According to HSE06, TbAg(C2O4)(SO4)·H2O in C2/m (remark: 4f levels left out) has a theoretical VBM–CBM gap of 4.6 eV.